First-principles data

Within DD-PBE0 on HSE06 geometries, Ir<sub>Al</sub> in aluminum nitride (q = +1, S = 1/2, approximately C1 symmetry) is found to have a total spin population on the Al atoms of 0.07 electrons, a total spin population on the Ir atoms of 0.57 electrons and a total spin population on the N atoms of 0.36 electrons.